We ran r2SCAN+rVV10 on rubidium zirconium telluride (Rb2ZrTe3) in P21/c, #14 and found that its ΔEf is -1.22 eV atom⁻¹.